Computed values

1. Hg2Zn2SeSTe2 [No. 6]: HSE (remark: doubtful: it includes the strain energy of another functional's geometry) enthalpy of mixing ΔH_mix from the R3m end members HgZnSTe and HgZnSeTe 0.207 meV/atom